With r²SCAN, we obtain for monoclinic AgAsS2 (C2/c) an elastic constant (C46) of -1.5 GPa.
Calculations on WRhB (Cmcm) with r²SCAN yield an elastic constant (C11) of 386 GPa, an elastic constant (C12) of 260 GPa, an elastic constant (C13) of 300 GPa, an elastic constant (C22) of 481 GPa, an elastic constant (C23) of 176 GPa and an elastic constant (C33) of 488 GPa.
With r²SCAN, we obtain for triclinic Li8NbO6 (P-1) an elastic constant (C11) of 196 GPa, an elastic constant (C12) of 67.3 GPa, an elastic constant (C13) of 54.8 GPa, an elastic constant (C22) of 182 GPa, an elastic constant (C23) of 65.8 GPa and an elastic constant (C33) of 195 GPa.
Calculations on V5Ru3 (Cmmm) with r²SCAN yield an elastic constant (C44) of 152 GPa, an elastic constant (C55) of 94.5 GPa and an elastic constant (C66) of 98.3 GPa.
Calculations on orthorhombic Cs2MnTe2 (Ibam) with r2SCAN+rVV10 yield an elastic constant (C11) of 27.7 GPa, an elastic constant (C12) of 12.5 GPa, an elastic constant (C13) of 11.3 GPa, an elastic constant (C22) of 33.5 GPa, an elastic constant (C23) of 6.0 GPa and an elastic constant (C33) of 40.5 GPa.
Calculations on ScTi2Co2 (I4/mmm) with r²SCAN yield an elastic constant (C11) of 181 GPa, an elastic constant (C12) of 121 GPa, an elastic constant (C13) of 114 GPa, an elastic constant (C33) of 188 GPa, an elastic constant (C44) of 34.1 GPa and an elastic constant (C66) of 74.5 GPa.
Calculations on LaY2Ni2B2N3 (I4/mmm) with r²SCAN yield an elastic constant (C11) of 279 GPa, an elastic constant (C12) of 143 GPa, an elastic constant (C13) of 93.4 GPa, an elastic constant (C33) of 309 GPa, an elastic constant (C44) of 86.7 GPa and an elastic constant (C66) of 125 GPa.
With r2SCAN+U, we obtain for monoclinic CoMn2O4Si (Cm) an elastic constant (C46) of -11.7 GPa.
With r²SCAN, we obtain for tetragonal ordered Sr0.5Ca0.5CrO4 (I-4m2) an elastic constant (C11) of 135 GPa, an elastic constant (C12) of 19.0 GPa, an elastic constant (C13) of 42.5 GPa, an elastic constant (C33) of 185 GPa, an elastic constant (C44) of 29.7 GPa and an elastic constant (C66) of 3.8 GPa.
Calculations on orthorhombic Hg3SSe2 (Cmc2_1) with r2SCAN+rVV10 yield an elastic constant (C11) of 73.3 GPa, an elastic constant (C12) of 49.9 GPa, an elastic constant (C13) of 42.1 GPa, an elastic constant (C22) of 71.4 GPa, an elastic constant (C23) of 42.1 GPa and an elastic constant (C33) of 85.2 GPa.
Calculations on gamma-Cu3Sn (Fm-3m) with r²SCAN (remark: elastically unstable) yield an elastic constant (C11) of 124 GPa, an elastic constant (C12) of 128 GPa and an elastic constant (C44) of 67.7 GPa.
With r²SCAN, we obtain for triclinic CuF6Te (P-1) an elastic constant (C11) of 37.7 GPa, an elastic constant (C12) of -6.4 GPa, an elastic constant (C13) of 19.5 GPa, an elastic constant (C22) of 28.3 GPa, an elastic constant (C23) of 16.9 GPa and an elastic constant (C33) of 61.2 GPa.
Calculations on orthorhombic PTeZr (Immm) with r²SCAN yield an elastic constant (C11) of 157 GPa, an elastic constant (C12) of 29.0 GPa, an elastic constant (C13) of 60.1 GPa, an elastic constant (C22) of 110 GPa, an elastic constant (C23) of 50.2 GPa and an elastic constant (C33) of 138 GPa.
With r2SCAN+rVV10, we obtain for monoclinic BiInS (C2/m) an elastic constant (C44) of 18.9 GPa, an elastic constant (C55) of 10.9 GPa, an elastic constant (C66) of 10.2 GPa, an elastic constant (C15) of 2.1 GPa, an elastic constant (C25) of 6.2 GPa and an elastic constant (C35) of -5.0 GPa.
Calculations on V2Pd3Pt (Pmm2) with r²SCAN yield an elastic constant (C11) of 338 GPa, an elastic constant (C12) of 136 GPa, an elastic constant (C13) of 80.1 GPa, an elastic constant (C22) of 278 GPa, an elastic constant (C23) of 183 GPa and an elastic constant (C33) of 316 GPa.
With r²SCAN, we obtain for monoclinic AlNi5 (C2/m) an elastic constant (C44) of 138 GPa, an elastic constant (C55) of 83.2 GPa, an elastic constant (C66) of 141 GPa, an elastic constant (C15) of 43.7 GPa, an elastic constant (C25) of 0.8 GPa and an elastic constant (C35) of -41.2 GPa.
With r2SCAN+rVV10, we obtain for monoclinic CuSb3Sn2 (Cc) an elastic constant (C46) of -6.4 GPa.
With r²SCAN, we obtain for tetragonal FeZr4 (I4/m) an elastic constant (C11) of 134 GPa, an elastic constant (C12) of 80.5 GPa, an elastic constant (C13) of 65.7 GPa, an elastic constant (C33) of 170 GPa, an elastic constant (C44) of 28.4 GPa and an elastic constant (C66) of 38.5 GPa.
With r2SCAN+rVV10, we obtain for cubic Ca6Te8Y (Fm-3m) an elastic constant (C11) of 81.7 GPa, an elastic constant (C12) of 13.1 GPa and an elastic constant (C44) of 10.2 GPa.
With r²SCAN, we obtain for B-type thulium oxide an elastic constant (C11) of 228 GPa, an elastic constant (C12) of 141 GPa, an elastic constant (C13) of 102 GPa, an elastic constant (C22) of 308 GPa, an elastic constant (C23) of 103 GPa and an elastic constant (C33) of 344 GPa.
Calculations on triclinic Bi4Hg3Sb2 (P-1) with r2SCAN+rVV10 yield an elastic constant (C24) of -5.6 GPa, an elastic constant (C25) of 2.5 GPa, an elastic constant (C26) of 4.4 GPa, an elastic constant (C34) of 0.8 GPa, an elastic constant (C35) of 2.6 GPa and an elastic constant (C36) of 2.9 GPa.
Calculations on Li2Sr8B20O36(B2O5)(OH)2 (P-1) with r²SCAN yield an elastic constant (C11) of 200 GPa, an elastic constant (C12) of 37.4 GPa, an elastic constant (C13) of 45.1 GPa, an elastic constant (C22) of 153 GPa, an elastic constant (C23) of 31.0 GPa and an elastic constant (C33) of 146 GPa.
With r²SCAN, we obtain for LiCdPO4 (Pna21) an elastic constant (C11) of 118 GPa, an elastic constant (C12) of 46.5 GPa, an elastic constant (C13) of 71.7 GPa, an elastic constant (C22) of 116 GPa, an elastic constant (C23) of 44.0 GPa and an elastic constant (C33) of 158 GPa.
Calculations on monoclinic CaCeNa2Se4 (P2/m) with r2SCAN+rVV10 yield an elastic constant (C11) of 78.4 GPa, an elastic constant (C12) of 23.1 GPa, an elastic constant (C13) of 24.1 GPa, an elastic constant (C22) of 82.0 GPa, an elastic constant (C23) of 23.5 GPa and an elastic constant (C33) of 53.4 GPa.
With r²SCAN, we obtain for LaAgIn2 (Cmcm) an elastic constant (C44) of 29.1 GPa, an elastic constant (C55) of 50.5 GPa and an elastic constant (C66) of 19.6 GPa.
Calculations on LuOsB2 (Pnma) with r²SCAN yield an elastic constant (C44) of 183 GPa, an elastic constant (C55) of 165 GPa and an elastic constant (C66) of 104 GPa.
With r²SCAN, we obtain for monoclinic Ag2In4La3 (C2/m) an elastic constant (C44) of 40.3 GPa, an elastic constant (C55) of 28.7 GPa, an elastic constant (C66) of 37.5 GPa, an elastic constant (C15) of -12.7 GPa, an elastic constant (C25) of -1.1 GPa and an elastic constant (C35) of -11.0 GPa.
Calculations on BaFe2F8 (C2) with r2SCAN+U yield an elastic constant (C44) of 38.3 GPa, an elastic constant (C55) of 28.3 GPa, an elastic constant (C66) of 32.2 GPa, an elastic constant (C15) of -15.7 GPa, an elastic constant (C25) of -12.2 GPa and an elastic constant (C35) of 3.2 GPa.
With r²SCAN, we obtain for orthorhombic AuCuMgRh (Pmmm) an elastic constant (C11) of 152 GPa, an elastic constant (C12) of 136 GPa, an elastic constant (C13) of 130 GPa, an elastic constant (C22) of 201 GPa, an elastic constant (C23) of 114 GPa and an elastic constant (C33) of 204 GPa.
Calculations on rhombohedral ordered Hf0.75Ti0.25S2 (R-3m) with r2SCAN+rVV10 yield an elastic constant (C11) of 149 GPa, an elastic constant (C12) of 29.0 GPa, an elastic constant (C13) of 9.5 GPa, an elastic constant (C33) of 34.4 GPa, an elastic constant (C44) of 4.3 GPa and an elastic constant (C14) of 1.2 GPa.
With r²SCAN, we obtain for monoclinic Au2Ca3Zn4 (C2/m) an elastic constant (C46) of 3.7 GPa.
With r2SCAN+rVV10, we obtain for triclinic C22H28Ag2N4O10S2 (P-1) an elastic constant (C11) of 22.4 GPa, an elastic constant (C12) of 15.8 GPa, an elastic constant (C13) of 35.5 GPa, an elastic constant (C22) of 19.0 GPa, an elastic constant (C23) of 19.9 GPa and an elastic constant (C33) of 93.2 GPa.